Relaxed structures from a DFT study of Sc on Ga's site in GaP (F-43m)

They can include metastable forms and reference structures, such as a clean host or a free molecule. Learned potentials proposed many of the starting structures, and made any amorphous part.

A periodic cell (Ga127P128Sc), relaxed in HSE06:
256
Lattice="-10.9302 10.9302 10.9302 10.9302 -10.9302 10.9302 10.9302 10.9302 -10.9302" pbc="T T T"
Ga 10.93 8.198 -8.197
Ga 8.198 10.929 -8.198
P 6.84 6.831 -6.822
P 12.295 6.831 -6.83
P 9.564 9.564 -6.831
Ga 5.465 5.466 -5.463
Ga 10.93 5.465 -5.465
Ga 8.202 8.198 -5.46
Ga 13.657 8.197 -5.46
Ga 5.464 10.929 -5.464
Ga 8.195 13.658 -5.467
P 6.83 4.101 -4.098
P 12.296 4.099 -4.099
P 4.097 6.832 -4.099
P 9.566 6.83 -4.096
P 6.831 9.564 -4.098
P 6.807 15.005 -4.102
Ga 5.45 2.747 -2.733
Ga 10.93 2.734 -2.732
Ga 16.409 2.747 -2.731
Ga 8.197 5.465 -2.732
Ga 13.662 5.465 -2.732
Ga 5.464 8.198 -2.732
Ga 10.93 8.198 -2.732
Ga 8.197 10.931 -2.732
Ga 5.45 13.648 -2.731
Ga 2.732 16.395 -2.732
P 1.366 1.366 -1.367
P 6.807 1.39 -1.362
P 12.297 1.369 -1.364
P 17.763 1.368 -1.366
P 4.089 4.108 -1.365
P 9.563 4.099 -1.366
P 15.03 4.101 -1.366
P 1.363 6.834 -1.365
P 6.831 6.832 -1.367
P 12.294 6.83 -1.368
P 4.098 9.563 -1.366
P 9.566 9.565 -1.368
P 1.365 12.296 -1.366
P 6.83 12.295 -1.366
P 4.097 15.028 -1.366
P 1.367 17.764 -1.368
Ga 5.459 0.002 0.003
Ga 10.926 0.032 0.033
Ga 16.397 0.001 0.001
Ga 2.73 2.733 -0.001
Ga 8.195 2.738 0.003
Ga 13.663 2.735 0.001
Ga -0.001 5.465 0.001
Ga 5.464 5.467 -0.001
Ga 10.93 5.465 0
Ga 2.732 8.198 0.001
Ga 8.202 8.197 -0.005
Ga 13.657 8.198 -0.005
Ga -0.001 10.931 0
Ga 5.465 10.929 -0.001
Ga 2.731 13.664 -0.001
Ga 8.196 13.66 0.001
Ga 5.462 16.395 0.001
P 1.366 -1.367 1.366
P 6.807 -1.362 1.39
P 12.297 -1.365 1.369
P 17.763 -1.367 1.368
P 4.095 1.368 1.369
P 9.559 1.39 1.39
P 15.028 1.366 1.366
P 20.493 1.358 1.358
P 1.365 4.098 1.365
P 6.829 4.102 1.369
P 12.296 4.101 1.368
P 17.759 4.097 1.363
P -1.367 6.831 1.366
P 4.099 6.832 1.365
P 9.564 6.831 1.366
P 15.02 6.831 1.358
P 1.366 9.564 1.366
P 6.84 9.565 1.358
P -1.367 12.298 1.365
P 4.1 12.299 1.363
P 1.366 15.038 1.358
P -1.367 17.762 1.366
Ga 5.45 -2.734 2.747
Ga 10.93 -2.733 2.734
Ga 16.409 -2.732 2.747
Ga 2.73 -0.001 2.734
Ga 8.195 0.002 2.738
Ga 13.663 0.001 2.735
Ga 0 2.718 2.718
Ga 5.464 2.733 2.734
Ga 10.931 2.747 2.747
Ga 16.394 2.732 2.732
Ga 2.733 5.464 2.73
Ga 8.198 5.467 2.734
Ga 13.661 5.466 2.732
Ga -0.001 8.198 2.732
Ga 5.479 8.197 2.718
Ga 10.93 8.198 2.733
Ga 2.734 10.933 2.727
Ga 8.199 10.929 2.732
Ga -0.002 13.677 2.718
Ga 5.466 13.664 2.732
Ga -2.732 16.396 2.734
Ga 2.731 16.397 2.732
P 6.83 -4.099 4.101
P 12.296 -4.099 4.099
P 4.09 -1.366 4.108
P 9.563 -1.366 4.099
P 15.03 -1.367 4.101
P 1.365 1.365 4.098
P 6.829 1.368 4.103
P 12.296 1.367 4.101
P 17.759 1.363 4.097
P -1.371 4.075 4.075
P 4.098 4.099 4.1
P 9.563 4.107 4.108
P 15.025 4.097 4.097
P 1.367 6.83 4.096
P 6.832 6.832 4.098
P 12.296 6.832 4.1
P -1.368 9.565 4.097
P 4.122 9.568 4.075
P 9.563 9.563 4.1
P -4.099 12.296 4.1
P 1.37 12.321 4.075
P 6.835 12.299 4.097
P -1.367 15.031 4.098
P 4.1 15.033 4.097
Ga -0.004 5.433 5.433
Ga -2.766 8.194 5.433
Ga 2.764 8.201 5.433
Ga 0.002 10.963 5.433
Ga 5.465 -5.464 5.466
Ga 10.93 -5.465 5.465
Ga 8.197 -2.732 5.465
Ga 13.662 -2.733 5.465
Ga -0.001 0 5.465
Ga 5.464 -0.001 5.467
Ga 10.93 0 5.465
Ga 2.733 2.73 5.465
Ga 8.198 2.733 5.467
Ga 13.661 2.732 5.466
Ga 5.467 5.464 5.465
Ga 10.93 5.47 5.471
Ga 16.39 5.463 5.463
Ga 8.197 8.198 5.465
Ga 5.47 10.933 5.463
Ga 10.929 10.925 5.471
Ga -2.734 13.665 5.465
Ga 2.734 13.668 5.463
P -1.453 6.745 6.745
P 1.452 9.65 6.745
P 6.84 -6.823 6.831
P 12.295 -6.831 6.832
P 4.098 -4.099 6.832
P 9.566 -4.097 6.831
P 1.363 -1.365 6.834
P 6.831 -1.367 6.832
P 12.294 -1.369 6.831
P -1.367 1.366 6.831
P 4.099 1.365 6.832
P 9.564 1.366 6.832
P 15.02 1.357 6.831
P 1.367 4.096 6.83
P 6.832 4.098 6.832
P 12.296 4.099 6.833
P -6.832 6.831 6.831
P 4.101 6.83 6.83
P 9.562 6.834 6.834
P -4.102 9.565 6.83
P 6.831 9.564 6.831
P -6.833 12.298 6.832
P -1.368 12.299 6.83
P 4.122 12.321 6.828
Ga 10.93 -8.198 8.198
Ga 8.202 -5.46 8.199
Ga 13.657 -5.46 8.197
Ga 5.464 -2.733 8.198
Ga 10.93 -2.733 8.198
Ga 2.732 0 8.198
Ga 8.202 -0.005 8.197
Ga 13.657 -0.005 8.199
Ga 0 2.732 8.198
Ga 5.479 2.718 8.197
Ga 10.93 2.732 8.198
Ga -2.766 5.433 8.195
Ga 2.764 5.433 8.201
Ga 8.197 5.465 8.198
Ga -5.467 8.198 8.198
Sc 0 8.197 8.198
Ga 5.466 8.198 8.198
Ga 10.93 8.198 8.198
Ga -8.198 10.93 8.198
Ga 8.197 10.93 8.198
Ga -2.766 10.963 8.201
Ga 2.765 10.963 8.195
P 9.564 -6.831 9.564
P 6.831 -4.098 9.564
P 4.098 -1.366 9.563
P 9.566 -1.369 9.565
P 1.366 1.366 9.565
P 6.84 1.358 9.565
P -1.368 4.096 9.566
P 4.122 4.075 9.568
P 9.563 4.099 9.563
P -4.102 6.83 9.566
P 6.831 6.831 9.565
P -6.832 9.564 9.565
P -1.453 9.65 9.65
P 4.101 9.565 9.566
P 9.562 9.562 9.562
P 1.452 6.745 9.651
Ga 8.198 -8.198 10.929
Ga 5.464 -5.464 10.929
Ga 8.197 -2.733 10.931
Ga 0 0 10.931
Ga 5.465 -0.002 10.93
Ga 2.734 2.727 10.933
Ga 8.199 2.732 10.93
Ga 5.47 5.463 10.933
Ga 10.929 5.47 10.925
Ga -8.198 8.198 10.931
Ga 8.197 8.198 10.931
Ga 10.93 10.925 10.925
Ga 0.002 5.432 10.963
Ga -2.766 8.201 10.963
Ga 2.764 8.194 10.963
P 1.365 -1.366 12.296
P 6.83 -1.367 12.295
P -1.366 1.365 12.298
P 4.1 1.363 12.299
P -4.099 4.099 12.296
P 1.369 4.075 12.321
P 6.834 4.097 12.299
P -6.833 6.832 12.298
P -1.368 6.83 12.299
P 4.122 6.828 12.321
Ga 5.45 -2.732 13.649
Ga 8.195 -5.468 13.658
Ga 2.731 -0.002 13.664
Ga 8.196 0.001 13.661
Ga -0.001 2.718 13.678
Ga 5.465 2.731 13.664
Ga -2.734 5.464 13.665
Ga 2.734 5.463 13.668
P 6.807 -4.103 15.005
P 4.097 -1.367 15.028
P 1.366 1.357 15.038
P -1.367 4.098 15.031
P 4.1 4.097 15.033
Ga 2.732 -2.733 16.395
Ga 5.462 0.001 16.395
Ga -2.732 2.733 16.397
Ga 2.731 2.732 16.397
P 1.367 -1.369 17.764
P -1.367 1.366 17.763

A periodic cell (Ga127P128Sc), relaxed in DD-r2SCAN (10.7% exact exchange):
256
Lattice="-10.8878 10.8878 10.8878 10.8878 -10.8878 10.8878 10.8878 10.8878 -10.8878" pbc="T T T"
Ga 10.887 8.166 -8.166
Ga 8.166 10.886 -8.166
P 6.813 6.804 -6.796
P 12.247 6.805 -6.804
P 9.527 9.527 -6.804
Ga 5.444 5.445 -5.442
Ga 10.887 5.444 -5.444
Ga 8.171 8.167 -5.438
Ga 13.604 8.165 -5.438
Ga 5.443 10.886 -5.443
Ga 8.163 13.604 -5.446
P 6.803 4.085 -4.082
P 12.249 4.083 -4.083
P 4.082 6.806 -4.083
P 9.529 6.804 -4.08
P 6.805 9.527 -4.082
P 6.78 14.946 -4.086
Ga 5.428 2.737 -2.723
Ga 10.887 2.723 -2.722
Ga 16.346 2.737 -2.721
Ga 8.165 5.444 -2.722
Ga 13.609 5.444 -2.722
Ga 5.443 8.166 -2.722
Ga 10.887 8.166 -2.722
Ga 8.165 10.888 -2.722
Ga 5.428 13.595 -2.721
Ga 2.722 16.332 -2.722
P 1.36 1.36 -1.362
P 6.78 1.386 -1.357
P 12.25 1.364 -1.359
P 17.694 1.362 -1.361
P 4.073 4.092 -1.36
P 9.526 4.083 -1.36
P 14.971 4.085 -1.361
P 1.358 6.807 -1.36
P 6.805 6.805 -1.362
P 12.246 6.804 -1.363
P 4.082 9.526 -1.361
P 9.529 9.528 -1.363
P 1.36 12.248 -1.361
P 6.803 12.247 -1.361
P 4.081 14.97 -1.361
P 1.361 17.695 -1.363
Ga 5.438 0.002 0.003
Ga 10.884 0.033 0.033
Ga 16.334 0.001 0.001
Ga 2.72 2.723 -0.001
Ga 8.163 2.727 0.003
Ga 13.61 2.725 0.001
Ga -0.001 5.444 0
Ga 5.443 5.446 -0.001
Ga 10.887 5.444 0
Ga 2.722 8.166 0
Ga 8.171 8.165 -0.005
Ga 13.604 8.167 -0.005
Ga -0.001 10.888 0
Ga 5.444 10.887 -0.001
Ga 2.72 13.611 -0.001
Ga 8.165 13.607 0.001
Ga 5.441 16.331 0.001
P 1.36 -1.362 1.361
P 6.78 -1.357 1.386
P 12.25 -1.36 1.364
P 17.694 -1.361 1.362
P 4.079 1.363 1.363
P 9.523 1.386 1.386
P 14.97 1.36 1.361
P 20.414 1.352 1.352
P 1.36 4.082 1.36
P 6.802 4.087 1.363
P 12.248 4.085 1.362
P 17.69 4.081 1.357
P -1.362 6.805 1.361
P 4.084 6.805 1.36
P 9.527 6.805 1.361
P 14.961 6.804 1.352
P 1.361 9.527 1.361
P 6.813 9.527 1.352
P -1.361 12.25 1.36
P 4.085 12.251 1.357
P 1.361 14.98 1.352
P -1.361 17.694 1.361
Ga 5.428 -2.723 2.737
Ga 10.887 -2.722 2.723
Ga 16.346 -2.721 2.737
Ga 2.72 -0.001 2.723
Ga 8.163 0.002 2.728
Ga 13.61 0.001 2.725
Ga 0.001 2.707 2.707
Ga 5.442 2.723 2.723
Ga 10.888 2.737 2.737
Ga 16.33 2.721 2.721
Ga 2.722 5.443 2.72
Ga 8.166 5.446 2.723
Ga 13.608 5.445 2.721
Ga -0.001 8.166 2.721
Ga 5.458 8.165 2.707
Ga 10.887 8.166 2.722
Ga 2.724 10.89 2.717
Ga 8.167 10.887 2.721
Ga -0.002 13.625 2.707
Ga 5.444 13.611 2.721
Ga -2.721 16.333 2.723
Ga 2.72 16.333 2.721
P 6.803 -4.083 4.085
P 12.249 -4.083 4.083
P 4.073 -1.36 4.092
P 9.526 -1.361 4.083
P 14.971 -1.361 4.085
P 1.36 1.359 4.082
P 6.802 1.363 4.087
P 12.248 1.362 4.085
P 17.69 1.357 4.081
P -1.365 4.058 4.059
P 4.082 4.083 4.084
P 9.526 4.092 4.092
P 14.966 4.081 4.081
P 1.362 6.803 4.08
P 6.806 6.805 4.082
P 12.248 6.806 4.084
P -1.363 9.528 4.08
P 4.107 9.531 4.059
P 9.526 9.526 4.084
P -4.083 12.248 4.084
P 1.364 12.273 4.059
P 6.808 12.251 4.081
P -1.361 14.972 4.082
P 4.085 14.975 4.081
Ga 5.444 -5.442 5.445
Ga 10.887 -5.444 5.444
Ga 8.165 -2.722 5.444
Ga 13.609 -2.722 5.444
Ga -0.001 0 5.444
Ga 5.443 -0.001 5.446
Ga 10.887 0 5.444
Ga 2.722 2.719 5.443
Ga 8.166 2.723 5.446
Ga 13.608 2.721 5.445
Ga -0.004 5.411 5.411
Ga 5.446 5.443 5.443
Ga 10.888 5.449 5.449
Ga 16.326 5.441 5.442
Ga -2.756 8.163 5.411
Ga 2.755 8.169 5.411
Ga 8.165 8.166 5.444
Ga 0.003 10.921 5.411
Ga 5.449 10.89 5.442
Ga 10.887 10.883 5.449
Ga -2.723 13.612 5.443
Ga 2.724 13.615 5.442
P -1.45 6.716 6.716
P 1.449 9.616 6.716
P 6.813 -6.796 6.804
P 12.247 -6.804 6.805
P 4.082 -4.083 6.806
P 9.529 -4.081 6.804
P 1.358 -1.36 6.807
P 6.805 -1.362 6.805
P 12.246 -1.363 6.804
P -1.362 1.361 6.805
P 4.084 1.359 6.805
P 9.527 1.36 6.805
P 14.961 1.352 6.805
P 1.362 4.08 6.804
P 6.806 4.082 6.805
P 12.248 4.084 6.806
P -6.806 6.805 6.805
P 4.085 6.803 6.804
P 9.525 6.807 6.807
P -4.086 9.528 6.804
P 6.805 9.527 6.805
P -6.807 12.25 6.805
P -1.363 12.252 6.804
P 4.107 12.273 6.801
Ga 10.887 -8.166 8.166
Ga 8.171 -5.439 8.167
Ga 13.604 -5.439 8.165
Ga 5.443 -2.722 8.166
Ga 10.887 -2.722 8.166
Ga 2.722 0 8.166
Ga 8.171 -0.005 8.166
Ga 13.604 -0.005 8.167
Ga -0.001 2.721 8.166
Ga 5.458 2.707 8.165
Ga 10.887 2.722 8.166
Ga -2.756 5.411 8.163
Ga 2.754 5.411 8.169
Ga 8.165 5.444 8.166
Ga -5.446 8.166 8.166
Sc -0.001 8.166 8.166
Ga 5.444 8.166 8.166
Ga 10.887 8.166 8.166
Ga -8.166 10.888 8.166
Ga -2.756 10.921 8.169
Ga 2.754 10.921 8.163
Ga 8.165 10.888 8.166
P 9.527 -6.804 9.527
P 6.805 -4.082 9.527
P 4.082 -1.361 9.526
P 9.529 -1.363 9.528
P 1.361 1.361 9.527
P 6.813 1.352 9.528
P -1.363 4.08 9.529
P 4.107 4.058 9.531
P 9.526 4.084 9.526
P -4.086 6.803 9.529
P 6.805 6.805 9.527
P -6.806 9.527 9.527
P 4.085 9.528 9.529
P 9.525 9.525 9.525
P 1.449 6.716 9.616
P -1.45 9.616 9.616
Ga 8.166 -8.167 10.886
Ga 5.443 -5.443 10.886
Ga 8.165 -2.722 10.888
Ga -0.001 0 10.888
Ga 5.444 -0.002 10.887
Ga 2.724 2.717 10.891
Ga 8.167 2.721 10.887
Ga 0.003 5.411 10.921
Ga 5.449 5.441 10.891
Ga 10.887 5.449 10.883
Ga -8.166 8.166 10.888
Ga -2.756 8.169 10.921
Ga 2.754 8.163 10.921
Ga 8.165 8.166 10.888
Ga 10.888 10.883 10.883
P 1.36 -1.361 12.248
P 6.803 -1.361 12.247
P -4.083 4.083 12.249
P -1.361 1.359 12.25
P 4.085 1.357 12.251
P 1.364 4.058 12.274
P 6.808 4.081 12.251
P -6.807 6.805 12.25
P -1.363 6.803 12.252
P 4.107 6.801 12.274
Ga 8.163 -5.446 13.605
Ga 5.428 -2.721 13.595
Ga 2.72 -0.002 13.611
Ga 8.165 0.001 13.607
Ga -0.002 2.707 13.625
Ga 5.444 2.721 13.611
Ga -2.723 5.443 13.613
Ga 2.724 5.441 13.615
P 6.78 -4.087 14.946
P 4.081 -1.361 14.97
P 1.361 1.352 14.98
P -1.361 4.082 14.973
P 4.085 4.081 14.975
Ga 2.722 -2.722 16.332
Ga 5.441 0.001 16.331
Ga -2.721 2.723 16.333
Ga 2.72 2.721 16.334
P 1.361 -1.363 17.695
P -1.361 1.36 17.694

A periodic cell (Ga127P128Sc), relaxed in r2SCAN:
256
Lattice="-10.9039 10.9039 10.9039 10.9039 -10.9039 10.9039 10.9039 10.9039 -10.9039" pbc="T T T"
Ga 10.903 8.178 -8.178
Ga 8.178 10.902 -8.178
P 6.823 6.814 -6.806
P 12.265 6.815 -6.814
P 9.541 9.541 -6.814
Ga 5.452 5.453 -5.45
Ga 10.903 5.452 -5.452
Ga 5.451 10.902 -5.451
Ga 8.175 13.624 -5.454
Ga 8.183 8.178 -5.446
Ga 13.624 8.177 -5.446
P 6.813 4.09 -4.088
P 12.267 4.089 -4.089
P 4.088 6.816 -4.089
P 9.543 6.814 -4.086
P 6.815 9.541 -4.088
P 6.79 14.968 -4.092
Ga 5.436 2.741 -2.727
Ga 10.903 2.727 -2.726
Ga 16.37 2.741 -2.725
Ga 8.177 5.452 -2.726
Ga 13.629 5.452 -2.726
Ga 5.451 8.178 -2.726
Ga 10.903 8.178 -2.726
Ga 8.177 10.904 -2.726
Ga 5.436 13.615 -2.725
Ga 2.726 16.356 -2.726
P 1.362 1.362 -1.364
P 6.79 1.387 -1.359
P 12.268 1.366 -1.361
P 17.72 1.364 -1.363
P 4.079 4.098 -1.362
P 9.54 4.089 -1.362
P 14.993 4.091 -1.363
P 1.36 6.817 -1.362
P 6.815 6.815 -1.364
P 12.264 6.814 -1.365
P 4.088 9.54 -1.363
P 9.543 9.542 -1.365
P 1.362 12.266 -1.363
P 6.813 12.265 -1.363
P 4.087 14.992 -1.363
P 1.363 17.721 -1.365
Ga 5.446 0.002 0.003
Ga 10.9 0.033 0.033
Ga 16.358 0.001 0.001
Ga 2.724 2.727 -0.001
Ga 8.175 2.731 0.003
Ga 13.63 2.728 0.001
Ga -0.001 5.452 0
Ga 5.451 5.454 -0.001
Ga 10.903 5.452 0
Ga 2.726 8.178 0
Ga 8.183 8.177 -0.005
Ga 13.624 8.179 -0.005
Ga -0.001 10.904 0
Ga 5.452 10.903 -0.001
Ga 2.724 13.631 -0.001
Ga 8.177 13.627 0.001
Ga 5.449 16.355 0.001
P 1.362 -1.364 1.363
P 6.79 -1.359 1.388
P 12.268 -1.362 1.366
P 17.72 -1.363 1.364
P 4.085 1.365 1.365
P 9.537 1.388 1.388
P 14.992 1.362 1.363
P 20.444 1.354 1.354
P 1.362 4.088 1.362
P 6.812 4.093 1.365
P 12.266 4.091 1.364
P 17.716 4.087 1.36
P -1.364 6.815 1.363
P 4.09 6.815 1.362
P 9.541 6.815 1.363
P 14.983 6.814 1.354
P 1.363 9.541 1.363
P 6.823 9.542 1.354
P -1.363 12.268 1.362
P 4.091 12.269 1.36
P 1.363 15.002 1.354
P -1.363 17.72 1.363
Ga 5.436 -2.727 2.741
Ga 10.903 -2.726 2.727
Ga 16.37 -2.725 2.741
Ga 2.724 -0.001 2.727
Ga 8.175 0.002 2.732
Ga 13.63 0.001 2.729
Ga 0.001 2.711 2.711
Ga 5.45 2.727 2.727
Ga 10.904 2.741 2.741
Ga 16.354 2.725 2.725
Ga 2.726 5.451 2.724
Ga 8.178 5.454 2.727
Ga 13.628 5.453 2.725
Ga -0.001 8.178 2.725
Ga 5.466 8.177 2.711
Ga 10.903 8.178 2.726
Ga 2.728 10.906 2.721
Ga 8.179 10.903 2.725
Ga -0.002 13.645 2.711
Ga 5.452 13.631 2.725
Ga -2.725 16.357 2.727
Ga 2.724 16.357 2.725
P 6.813 -4.089 4.091
P 12.267 -4.089 4.089
P 4.079 -1.362 4.098
P 9.54 -1.363 4.089
P 14.993 -1.363 4.091
P 1.362 1.361 4.088
P 6.812 1.365 4.093
P 12.266 1.364 4.091
P 17.716 1.359 4.087
P -1.367 4.064 4.065
P 4.088 4.089 4.09
P 9.54 4.098 4.098
P 14.989 4.087 4.087
P 1.364 6.814 4.087
P 6.816 6.815 4.088
P 12.266 6.816 4.09
P -1.365 9.542 4.087
P 4.113 9.545 4.065
P 9.54 9.54 4.09
P -4.089 12.266 4.09
P 1.366 12.291 4.065
P 6.818 12.269 4.087
P -1.363 14.994 4.088
P 4.091 14.997 4.087
Ga -0.004 5.419 5.419
Ga 16.35 5.449 5.45
Ga -2.759 8.174 5.419
Ga 2.758 8.181 5.419
Ga 0.003 10.937 5.419
Ga 5.457 10.906 5.45
Ga 2.728 13.635 5.45
Ga 5.452 -5.45 5.453
Ga 10.903 -5.452 5.452
Ga 8.177 -2.726 5.452
Ga 13.629 -2.726 5.452
Ga -0.001 0 5.452
Ga 5.451 -0.001 5.454
Ga 10.903 0 5.452
Ga 2.726 2.724 5.451
Ga 8.178 2.727 5.454
Ga 13.628 2.725 5.453
Ga 5.454 5.451 5.451
Ga 10.904 5.457 5.457
Ga 8.177 8.178 5.452
Ga 10.903 10.899 5.457
Ga -2.727 13.632 5.451
P -1.452 6.727 6.727
P 1.45 9.629 6.727
P 6.823 -6.806 6.815
P 12.265 -6.814 6.815
P 4.088 -4.089 6.816
P 9.543 -4.087 6.814
P 1.36 -1.362 6.817
P 6.815 -1.364 6.815
P 12.264 -1.365 6.814
P -1.364 1.363 6.815
P 4.09 1.361 6.815
P 9.541 1.362 6.815
P 14.983 1.354 6.815
P 1.364 4.086 6.814
P 6.816 4.088 6.815
P 12.266 4.09 6.816
P -6.816 6.815 6.815
P 4.091 6.814 6.814
P 9.539 6.817 6.817
P -4.092 9.542 6.814
P 6.815 9.541 6.815
P -6.817 12.268 6.815
P -1.365 12.269 6.814
P 4.113 12.291 6.811
Ga 10.903 -8.178 8.178
Ga 8.183 -5.447 8.179
Ga 13.624 -5.447 8.178
Ga 5.451 -2.726 8.178
Ga 10.903 -2.726 8.178
Ga 2.726 0 8.178
Ga 8.183 -0.005 8.178
Ga 13.624 -0.005 8.179
Ga -0.001 2.725 8.178
Ga 5.466 2.711 8.177
Ga 10.903 2.726 8.178
Ga -2.759 5.419 8.175
Ga 2.758 5.419 8.182
Ga 8.177 5.452 8.178
Ga -5.453 8.178 8.178
Sc -0.001 8.178 8.178
Ga 5.452 8.178 8.178
Ga 10.903 8.178 8.178
Ga -8.178 10.904 8.178
Ga -2.759 10.937 8.182
Ga 2.758 10.937 8.175
Ga 8.177 10.904 8.178
P 9.541 -6.814 9.541
P 6.815 -4.088 9.541
P 4.088 -1.363 9.54
P 9.543 -1.365 9.542
P 1.363 1.363 9.541
P 6.823 1.354 9.542
P -1.365 4.086 9.542
P 4.113 4.064 9.545
P 9.54 4.09 9.54
P -4.092 6.814 9.542
P 6.815 6.815 9.541
P -6.816 9.541 9.541
P 4.091 9.542 9.542
P 9.539 9.539 9.539
P 1.45 6.727 9.629
P -1.451 9.629 9.629
Ga 8.178 -8.179 10.902
Ga 5.451 -5.451 10.902
Ga 8.177 -2.726 10.904
Ga -0.001 0 10.904
Ga 5.452 -0.002 10.903
Ga 2.728 2.721 10.907
Ga 8.179 2.725 10.903
Ga 0.003 5.419 10.937
Ga 5.457 5.449 10.907
Ga 10.903 5.457 10.899
Ga -8.178 8.178 10.904
Ga -2.759 8.181 10.937
Ga 2.758 8.174 10.937
Ga 8.177 8.178 10.904
Ga 10.904 10.899 10.899
P 1.362 -1.363 12.266
P 6.813 -1.363 12.266
P -1.363 1.361 12.268
P 4.091 1.359 12.269
P -4.089 4.089 12.267
P 1.366 4.064 12.292
P 6.818 4.087 12.269
P -6.817 6.815 12.268
P -1.365 6.814 12.27
P 4.113 6.811 12.292
Ga 8.175 -5.454 13.625
Ga 5.436 -2.725 13.615
Ga 2.724 -0.002 13.631
Ga 8.177 0.001 13.628
Ga -0.002 2.711 13.645
Ga 5.452 2.725 13.631
Ga 2.728 5.449 13.635
Ga -2.727 5.451 13.632
P 6.79 -4.093 14.969
P 4.087 -1.363 14.992
P 1.363 1.354 15.002
P -1.363 4.088 14.995
P 4.091 4.087 14.997
Ga 2.726 -2.726 16.356
Ga 5.449 0.001 16.355
Ga -2.725 2.727 16.357
Ga 2.724 2.725 16.358
P 1.363 -1.365 17.721
P -1.363 1.362 17.72
